First-principles data

Crystal, Case, Functional, Mean length of its Mo-Mo bonds to the surface before the kick [angstrom], d(Mo–S) for the bond to the surface before the kick [angstrom], net atomic charge from Bader analysis of the Mo atom about to be kicked [e], Mean Bader charge ⟨q_Mo⟩ of its bonding partners before the recoil [e], Mean Bader charge ⟨q_S⟩ of its bonding partners before the recoil [e]
S/Mo(100) at a coverage of 1.3 atoms/nm², "recoil ejection of Mo from the surface, θ = 0° kick along the outward normal to Mo, anchored by 9 Mo-Mo and 1 Mo-S bonds, 1.42 Å below the highest atom, 0.79 nm² cell, 0 K", DFT-r2SCAN, 2.90, 2.50, 0.14, 0.04, -0.93